Computed values

* Sn→Ru substitution (Sn in place of Ru) at the Σ3 (111)[11̄0] symmetric tilt GB in CsCl-structure RuAl, solute coverage of one atom per 0.62 nm²: RPBE (remark: not checked against measurements; a lower, rearranged form isn't counted; may depend strongly on the coverage; the fracture surfaces are metastable) solute-induced change in the work of separation per solute atom in the Rice-Wang model, lowest-energy site on either fracture surface (negative = embrittling) -3.31 eV
* B on the Si site at the tetragonal MoSi₂(110)/Ru(0001) coincidence interface, 1.24 nm² of interface per solute atom, supercell with 7:19 surface cells, rotation angle 4.2°, in-plane strains in Ru of 1.6% and 1.3%: RPBE (remark: the same calculation in r2SCAN missed its lab check; an idealized interface, with no sites tried inside the Ru; the conductor would break within itself first) Rice-Wang strengthening energy per solute atom (positive = strengthening, negative = embrittling), solute remaining on the MoSi₂ surface 0.33 eV
* tetragonal MoSi₂(110)/β-Si₃N₄(0001) coincidence interface with Mn substituting for Mo, one solute atom per 0.53 nm², with Si₃N₄ strained 3.1% and 2.8% to fit a 3:1 surface-cell match at 29.9° rotation: DFT (PBEsol) (remark: the same calculation in r2SCAN missed its lab check; an idealized interface, with no sites tried inside the Si3N4; the fracture surfaces are metastable; includes a transfer of charge that parted faces wouldn't have) Rice-Wang strengthening energy per solute atom (positive = strengthening, negative = embrittling), solute remaining on the Si₃N₄ surface 2.51 eV
* titanium at the coincidence-lattice interface of iridium (111) with the tantalum-terminated (0001) face of WC-type TaN, one solute atom per 1.02 nm², with TaN strained 2.7% and 2.7% to fit a 16:13 surface-cell match at 13.9° rotation: RPBE (remark: the same calculation in r2SCAN missed its lab check; an idealized interface, with no sites tried inside the TaN; the conductor would break within itself first) Rice-Wang strengthening energy per solute atom (positive = strengthening, negative = embrittling), solute remaining on the TaN surface 2.27 eV
* interstitial B at the Σ9 (221)[1-10] symmetric tilt grain boundary in fluorite CoSi2, one solute atom per 1.27 nm²: DFT (r2SCAN) (remark: not checked against measurements; it's nearly two separate defects in one place; on the faces it's nearly two separate defects) solute-induced change in the work of separation per solute atom in the Rice-Wang model, lowest-energy site on either fracture surface (negative = embrittling) -0.95 eV, change in work of separation per area, solute in the most favourable surface site on either side of the fracture -0.12 J m⁻², free-surface segregation energy from its most stable form, which pushes one Co off its site into an interstice, in bulk CoSi2 (negative if bound) (solute at its most stable site on either fracture surface) -0.97 eV
* Cl at the Cu/α-Al₂O₃ coincidence phase boundary, (111) plane of Cu against the O-terminated (0001) plane of α-Al₂O₃, one solute atom per 0.72 nm², with Al₂O₃ strained -4.2% and -4.2% to fit a 13:4 surface-cell match at 13.9° rotation: RPBE (remark: the same calculation in r2SCAN missed its lab check; an idealized interface, with no sites tried inside the Al2O3; the host has moments that may be an artifact; the conductor would break within itself first; the fracture surfaces are metastable; the bare oxygen-rich face may have a lower form) Rice-Wang change in work of separation per solute atom, solute on the Cu fracture surface (negative if embrittling) -3.04 eV
* V segregant at the Ti-terminated Cu(111)/TiN(111) coincidence interface, one solute atom per 0.66 nm², with TiN strained -2.4% and -2.4% to fit a 4:3 surface-cell match at 30° rotation: RPBE (remark: the same calculation in r2SCAN missed its lab check; an idealized interface, with no sites tried inside the TiN; the conductor would break within itself first) Rice-Wang strengthening energy per solute atom (positive = strengthening, negative = embrittling), solute remaining on the TiN surface 0.48 eV
* bcc Mo Σ5 (001) twist grain boundary containing Ca, solute coverage of one atom per 0.99 nm²: DFT (r2SCAN) (remark: only its sign was checked against measurements) Rice-Wang ΔW_sep per solute, no solute migration to a better surface site after cleavage (< 0 embrittling) -2.83 eV, ΔW_sep (solute at its as-cleaved surface site) -0.46 J m⁻²
* W solute atom at a CSL interface of Cu(111) and Ru(0001), 0.72 nm² of interface per solute atom, supercell with 13:12 surface cells, rotation angle 16.1°, in-plane strains in Ru of -2.7% and -2.7%: RPBE (remark: the same calculation in r2SCAN missed its lab check; an idealized interface, with no sites tried inside the Ru; the conductor would break within itself first) Rice-Wang change in work of separation per solute atom, solute on the Cu fracture surface (negative if embrittling) 1.26 eV
* Ti occupying Al sites at the coincidence-lattice interface of NiAl(110) against Si-terminated SiC(111) of the 3C polytype, one solute atom per 1.16 nm², with SiC strained 1.4% and -0.6% to fit a 10:14 surface-cell match at 10.9° rotation: DFT (PBEsol) (remark: the same calculation in r2SCAN missed its lab check; an idealized interface, with no sites tried inside the SiC; includes a transfer of charge that parted faces wouldn't have) Rice-Wang strengthening energy per solute atom (positive = strengthening, negative = embrittling), solute remaining on the SiC surface 2.30 eV
* W substituting for Ti at the coincidence interface of C54 TiSi2(001) with bcc Ta(110), one solute atom per 1.18 nm², matched at 6:15 surface cells, rotated by 10.7°, Ta strained by 1.6% and 0.2%, with a the shortest axis and c the longest: RPBE (remark: the same calculation in r2SCAN missed its lab check; an idealized interface, with no sites tried inside the Ta; the conductor would break within itself first) Rice-Wang strengthening energy per solute atom (positive = strengthening, negative = embrittling), solute remaining on the TiSi₂ surface 0.15 eV
* Cl substituting for Co at the coincidence interface of B20 CoSi(001) with TiN(001), one solute atom per 0.77 nm², with TiN strained -2.4% and -2.4% to fit a 4:9 surface-cell match at 0° rotation: DFT (PBEsol) (remark: the same calculation in r2SCAN missed its lab check; an idealized interface, with no sites tried inside the TiN; the interface was relaxed in a higher electronic state) Rice-Wang strengthening energy per solute atom (positive = strengthening, negative = embrittling), solute remaining on the TiN surface -3.44 eV
* V at the (11-21)[1-100] symmetric tilt grain boundary in hcp Ru, one solute atom per 0.84 nm²: RPBE (remark: only its sign in r2SCAN was checked against measurements) solute-induced change in the work of separation per solute atom in the Rice-Wang model, lowest-energy site on either fracture surface (negative = embrittling) -0.06 eV
* Rh (fcc) sigma-9 (114)[11̄0] symmetric tilt boundary containing Sn, solute coverage of one atom per 1.23 nm²: DFT (r2SCAN) (remark: only its sign was checked against measurements; the host has moments that may be an artifact; the fracture surfaces are metastable) Rice-Wang ΔW_sep per solute, no solute migration to a better surface site after cleavage (< 0 embrittling) -0.28 eV, ΔW_sep (solute at its as-cleaved surface site) -0.04 J m⁻²
* As substituting for Si at the coincidence interface of tetragonal MoSi2(110) with TiN(001), one solute atom per 1.06 nm², matched at 6:12 surface cells, rotated by 1.7°, TiN strained by 2.7% and -3.8%: DFT (PBEsol) (remark: the same calculation in r2SCAN missed its lab check; an idealized interface, with no sites tried inside the TiN) Rice-Wang strengthening energy per solute atom (positive = strengthening, negative = embrittling), solute remaining on the MoSi₂ surface -0.17 eV
* Mg segregated to the coincidence interface between Ru(0001) and Ta-terminated TaN(0001) in the WC structure, one solute atom per 1.01 nm², with TaN strained 2.2% and 2.2% to fit a 16:13 surface-cell match at 13.9° rotation: DFT (r2SCAN) (remark: this method missed its lab check; an idealized interface, with no sites tried inside the TaN; the host has moments that may be an artifact; the conductor would break within itself first) Rice-Wang strengthening energy per solute atom (positive = strengthening, negative = embrittling), solute remaining on the TaN surface -1.23 eV, ΔW_sep (solute on the TaN fracture surface) -0.19 J m⁻²
* interstitial O at the coincidence interface of tetragonal MoSi2(110) with N-terminated WC-type TaN(0001), one solute atom per 0.71 nm², matched at 4:9 surface cells, rotated by 0.1°, TaN strained by 2.8% and 2.5%: RPBE (remark: the same calculation in r2SCAN missed its lab check; an idealized interface, with no sites tried inside the TaN; the fracture surfaces are metastable) Rice-Wang strengthening energy per solute atom (positive = strengthening, negative = embrittling), solute remaining on the MoSi₂ surface -0.99 eV
* Bi solute atom at a CSL interface of Cu(111) and Ti(0001), 0.66 nm² of interface per solute atom, supercell with 4:3 surface cells, rotation angle 30°, in-plane strains in Ti of -0.6% and -0.6%: RPBE (remark: the same calculation in r2SCAN missed its lab check; an idealized interface, with no sites tried inside the Ti; the conductor would break within itself first) Rice-Wang change in work of separation per solute atom, solute on the Cu fracture surface (negative if embrittling) -1.81 eV
* substitutional S (for Ni) at the NiAl/wurtzite-AlN (110)/(0001̄) coincidence interface, AlN N-terminated, one solute atom per 0.93 nm², with AlN strained 3.7% and -2.7% to fit a 8:11 surface-cell match at 12.4° rotation: DFT (r2SCAN) (remark: this method missed its lab check; an idealized interface, with no sites tried inside the AlN; the conductor would break within itself first) Rice-Wang strengthening energy per solute atom (positive = strengthening, negative = embrittling), solute remaining on the NiAl surface -0.76 eV, ΔW_sep (solute on the NiAl fracture surface) -0.13 J m⁻²
* Ir (fcc) sigma-7 (321)[1̄11] symmetric tilt grain boundary with Zn solute, solute coverage of one atom per 0.83 nm²: DFT (PBEsol) (remark: only its sign in r2SCAN was checked against measurements) solute-induced change in the work of separation per solute atom in the Rice-Wang model, lowest-energy site on either fracture surface (negative = embrittling) -1.50 eV
* Nb at the Ru(0001)/O-terminated α-quartz SiO₂(0001) coincidence interface, one solute atom per 0.82 nm², with SiO₂ strained -0.9% and -0.9% to fit a 13:4 surface-cell match at 13.9° rotation: DFT (r2SCAN) (remark: this method missed its lab check; an idealized interface, with no sites tried inside the SiO2; may depend strongly on the coverage; the fracture surfaces are metastable; the bare oxygen-rich face may have a lower form) Rice-Wang change in work of separation per solute atom, solute on the Ru fracture surface (negative if embrittling) 1.89 eV, change in the Griffith work of interfacial separation due to the solute (solute on the Ru fracture surface) 0.37 J m⁻²
* W_Si at the coincidence-site interface between C54 TiSi₂(001) and 3C-SiC(111) terminated by Si, area per solute 0.59 nm², commensurate at 3:7 surface cells, twist angle of 10.7°, in-plane strains of 1.6% and 1% in SiC, lattice axes labelled a < b < c: DFT (PBEsol) (remark: the same calculation in r2SCAN missed its lab check; an idealized interface, with no sites tried inside the SiC; includes a transfer of charge that parted faces wouldn't have) Rice-Wang strengthening energy per solute atom (positive = strengthening, negative = embrittling), solute remaining on the SiC surface 3.77 eV
* Mg at the coincidence interface of Ru(0001) with β-Si3N4(0001), one solute atom per 1.58 nm², matched at 25:3 surface cells, rotated by 30°, Si3N4 strained by 2.6% and 2.6%: DFT (r2SCAN) (remark: this method missed its lab check; an idealized interface, with no sites tried inside the Si3N4; the fracture surfaces are metastable; includes a transfer of charge that parted faces wouldn't have) Rice-Wang strengthening energy per solute atom (positive = strengthening, negative = embrittling), solute remaining on the Si₃N₄ surface -0.56 eV, ΔW_sep (solute on the Si₃N₄ fracture surface) -0.06 J m⁻²
* Cr at the coincidence-site interface joining Mo(001) to TiN(001), one solute atom per 0.79 nm², with TiN strained -0.7% and -0.7% to fit a 8:9 surface-cell match at 45° rotation: DFT (r2SCAN) (remark: this method missed its lab check; an idealized interface, with no sites tried inside the TiN) Rice-Wang strengthening energy per solute atom (positive = strengthening, negative = embrittling), solute remaining on the TiN surface 2.77 eV, ΔW_sep (solute on the TiN fracture surface) 0.56 J m⁻²
* Co solute atom at a CSL interface of Mo(110) and Ru(0001), 1.05 nm² of interface per solute atom, supercell with 15:16 surface cells, rotation angle 24.7°, in-plane strains in Ru of 3% and 0.9%: DFT (r2SCAN) (remark: this method missed its lab check; an idealized interface, with no sites tried inside the Ru) Rice-Wang change in work of separation per solute atom, solute on the Ru fracture surface (negative if embrittling) 0.54 eV, change in the Griffith work of interfacial separation due to the solute (solute on the Ru fracture surface) 0.08 J m⁻²
* W (bcc) sigma-5 (310)[001] symmetric tilt boundary containing Re, solute coverage of one atom per 0.79 nm²: RPBE (remark: only its sign in r2SCAN was checked against measurements) solute-induced change in the work of separation per solute atom in the Rice-Wang model, lowest-energy site on either fracture surface (negative = embrittling) 0.07 eV
* Ni on a Sc site at the Σ3 (112)[11̄0] symmetric tilt grain boundary of L1_2-ordered Al₃Sc, solute coverage of one atom per 1.64 nm²: RPBE (remark: not checked against measurements; the cut leaves faces that lie above the crystal's plain ones) Rice-Wang ΔW_sep per solute, no solute migration to a better surface site after cleavage (< 0 embrittling) -0.33 eV
* Na solute at the Σ5(310)[001] STGB in fcc Cu, solute coverage of one atom per 0.81 nm²: DFT (PBEsol) (remark: only its sign in r2SCAN was checked against measurements) solute-induced change in the work of separation per solute atom in the Rice-Wang model, lowest-energy site on either fracture surface (negative = embrittling) -1.58 eV
* Si→Ru substitution at the coincident-site-lattice interface of C54 TiSi₂(001) and TiN(111) with Ti termination, area per solute 1.38 nm², commensurate at 7:19 surface cells, twist angle of 4.2°, in-plane strains of -3.1% and -3.6% in TiN, lattice axes labelled a < b < c: RPBE (remark: the same calculation in r2SCAN missed its lab check; an idealized interface, with no sites tried inside the TiN; may depend strongly on the coverage; the host has moments that may be an artifact; the interface was relaxed in a higher electronic state; the conductor would break within itself first) Rice-Wang strengthening energy per solute atom (positive = strengthening, negative = embrittling), solute remaining on the TiSi₂ surface -0.01 eV
* Mn-for-Co substitution at the coincidence-site-lattice interface of CoSi₂(111) and 3C-SiC(111), both Si-terminated, one solute atom per 1.10 nm², with SiC strained 1.5% and 1.5% to fit a 9:13 surface-cell match at 13.9° rotation: RPBE (remark: the same calculation in r2SCAN missed its lab check; an idealized interface, with no sites tried inside the SiC) Rice-Wang strengthening energy per solute atom (positive = strengthening, negative = embrittling), solute remaining on the CoSi₂ surface 0.11 eV
* interstitial N at the coincidence interface of Pnma NiSi(010) with Ta-terminated WC-type TaN(0001), one solute atom per 1.42 nm², with TaN strained 3.5% and -3% to fit a 5:19 surface-cell match at 7.4° rotation: DFT (r2SCAN) (remark: this method missed its lab check; an idealized interface, with no sites tried inside the TaN; the host has moments that may be an artifact; the conductor would break within itself first) Rice-Wang strengthening energy per solute atom (positive = strengthening, negative = embrittling), solute remaining on the TaN surface -1.71 eV, ΔW_sep (solute on the TaN fracture surface) -0.19 J m⁻²
* F interstitial at the NiAl(110)/BLG CSL interface, one solute atom per 1.04 nm², matched at 9:20 surface cells, rotated by 30°, graphene strained by 0.8% and -1.2%: RPBE+D4 (remark: the same calculation in r2SCAN missed its lab check; an idealized interface, with no sites tried inside the graphene) Rice-Wang strengthening energy per solute atom (negative if embrittling) with the solute on the graphene fracture surface 2.56 eV